DD-r²SCAN predicts that Mo on Cd's site in zinc-blende CdTe (F-43m) (net spin 3 μB at charge +1 and 4 μB at charge 0) (remark: such values missed their lab check) has a Franck–Condon relaxation energy in charge state +1 after a vertical transition from charge state 0 of 0.32 eV, a Huang–Rhys factor in charge state +1, starting from the geometry of charge state 0 of 37, an effective mode energy in charge state +1, one-dimensional +1/0 configuration coordinate of 8 meV, a Franck–Condon relaxation energy in charge state 0 after a vertical transition from charge state +1 of 0.30 eV, a Huang–Rhys factor in charge state 0, starting from the geometry of charge state +1 of 35 and an effective mode energy in charge state 0, one-dimensional +1/0 configuration coordinate of 8 meV.
r²SCAN predicts that interstitial H next to interstitial O in monoclinic HfO2 (P21/c) (net spin 1 μB at charge -2 and 0 μB at charge -3, in a metastable form at charge -3) (remark: one charge is never the lowest (negative U); the pair isn't bound at some charges; from an extrapolated curve; such values missed their lab check) has a Franck–Condon relaxation energy in charge state -3 after a vertical transition from charge state -2 of 3.80 eV.
HSE06 predicts that a manganese-for-titanium substitution in antiferrodistortive SrTiO3 (net spin 4 μB at charge -1 and 5 μB at charge -2) (remark: depends on the cell's size; may include a distortion of the host itself; such values missed their lab check) has a Franck–Condon relaxation energy in charge state -1 after a vertical transition from charge state -2 of 1.33 eV, a Huang–Rhys factor in charge state -1, starting from the geometry of charge state -2 of 33, an effective mode energy in charge state -1, one-dimensional -1/-2 configuration coordinate of 35 meV, an effective mode energy in charge state -2, one-dimensional -1/-2 configuration coordinate of 35 meV and a FWHM at 0 K of the luminescence from hole capture by a centre of charge -2 of 0.58 eV.
HSE06 gives a nitrogen-for-oxygen substitution in MgO (net spin 1 μB at charge 0 and 0 μB at charge -1) (remark: such values missed their lab check) a Franck–Condon relaxation energy in charge state 0 after a vertical transition from charge state -1 of 1.26 eV, a Huang–Rhys factor in charge state 0, starting from the geometry of charge state -1 of 18, an effective mode energy in charge state 0, one-dimensional 0/-1 configuration coordinate of 62 meV, a Franck–Condon relaxation energy in charge state -1 after a vertical transition from charge state 0 of 1.31 eV, a Huang–Rhys factor in charge state -1, starting from the geometry of charge state 0 of 18 and an effective mode energy in charge state -1, one-dimensional 0/-1 configuration coordinate of 65 meV.
HSE06 gives B on Ge's site in alpha-quartz GeO2 (P3121) (net spin 1 μB at charge 0 and 0 μB at charge -1) (remark: such values missed their lab check) a Franck–Condon relaxation energy in charge state 0 after a vertical transition from charge state -1 of 1.04 eV and a Franck–Condon relaxation energy in charge state -1 after a vertical transition from charge state 0 of 2.29 eV.
r²SCAN predicts that an arsenic-for-aluminum substitution in AlN (net spin 0 μB at charge 0 and 1 μB at charge -1) (remark: one charge is never the lowest (negative U); such values missed their lab check) has a Franck–Condon relaxation energy in charge state 0 after a vertical transition from charge state -1 of 1.50 eV, a Huang–Rhys factor in charge state 0, starting from the geometry of charge state -1 of 35, an effective mode energy in charge state 0, one-dimensional 0/-1 configuration coordinate of 40 meV, a Franck–Condon relaxation energy in charge state -1 after a vertical transition from charge state 0 of 1.45 eV, a Huang–Rhys factor in charge state -1, starting from the geometry of charge state 0 of 43 and an effective mode energy in charge state -1, one-dimensional 0/-1 configuration coordinate of 30 meV.
r²SCAN gives a nitrogen-for-oxygen substitution in ordered Hf0.5Zr0.5O2 (Pc) (on the O site with 2 Hf + 1 Zr neighbours at a mean 2.11 Å, net spin 0 μB at charge +1 and 1 μB at charge 0) (remark: a lower electronic state was found; one charge is never the lowest (negative U); such values missed their lab check) a Franck–Condon relaxation energy in charge state +1 after a vertical transition from charge state 0 of 1.55 eV.
HISS predicts that the arsenic–vacancy pair in diamond (C) (net spin 1 μB at charge 0 and 0 μB at charge -1) (remark: such values missed their lab check) has a Franck–Condon relaxation energy in charge state 0 after a vertical transition from charge state -1 of 0.09 eV, a Huang–Rhys factor in charge state 0, starting from the geometry of charge state -1 of 0.86, an effective mode energy in charge state 0, one-dimensional 0/-1 configuration coordinate of 105 meV, a Franck–Condon relaxation energy in charge state -1 after a vertical transition from charge state 0 of 0.10 eV, a Huang–Rhys factor in charge state -1, starting from the geometry of charge state 0 of 0.91 and an effective mode energy in charge state -1, one-dimensional 0/-1 configuration coordinate of 110 meV.
DD-r²SCAN predicts that a titanium-for-zinc substitution in ZnSe (net spin 0 μB at charge +2 and 1 μB at charge +1) (remark: such values missed their lab check) has a Franck–Condon relaxation energy in charge state +2 after a vertical transition from charge state +1 of 0.39 eV, a Huang–Rhys factor in charge state +2, starting from the geometry of charge state +1 of 17, an effective mode energy in charge state +2, one-dimensional +2/+1 configuration coordinate of 22 meV, a Franck–Condon relaxation energy in charge state +1 after a vertical transition from charge state +2 of 0.42 eV, a Huang–Rhys factor in charge state +1, starting from the geometry of charge state +2 of 17 and an effective mode energy in charge state +1, one-dimensional +2/+1 configuration coordinate of 23 meV.
DD-r²SCAN predicts that a cadmium-for-indium substitution in bixbyite In2O3 (on the In site with 6 O neighbours at a mean 2.19 Å, net spin 1 μB at charge 0 and 0 μB at charge -1) (remark: such values missed their lab check) has a Franck–Condon relaxation energy in charge state 0 after a vertical transition from charge state -1 of 0.59 eV, a Huang–Rhys factor in charge state 0, starting from the geometry of charge state -1 of 13, an effective mode energy in charge state 0, one-dimensional 0/-1 configuration coordinate of 37 meV, a Franck–Condon relaxation energy in charge state -1 after a vertical transition from charge state 0 of 0.67 eV, a Huang–Rhys factor in charge state -1, starting from the geometry of charge state 0 of 15 and an effective mode energy in charge state -1, one-dimensional 0/-1 configuration coordinate of 39 meV.
HISS gives a bismuth-for-tin substitution in cassiterite (SnO2) (net spin 0 μB at charge +1 and 1 μB at charge 0) (remark: such values missed their lab check) a Franck–Condon relaxation energy in charge state +1 after a vertical transition from charge state 0 of 1.16 eV, a Huang–Rhys factor in charge state +1, starting from the geometry of charge state 0 of 18, an effective mode energy in charge state +1, one-dimensional +1/0 configuration coordinate of 62 meV, an effective mode energy in charge state 0, one-dimensional +1/0 configuration coordinate of 58 meV and a FWHM at 0 K of the luminescence from hole capture by a centre of charge 0 of 0.62 eV.
r²SCAN gives a defect pair of oxygen at an interstitial site and hydrogen at an interstitial site in 4H-SiC (net spin 1 μB at charge 0 and 0 μB at charge -1, in a metastable form at charge 0) (remark: one charge is never the lowest (negative U); from an extrapolated curve; such values missed their lab check) a Franck–Condon relaxation energy in charge state 0 after a vertical transition from charge state -1 of 0.38 eV and a Huang–Rhys factor in charge state 0, starting from the geometry of charge state -1 of 5.0.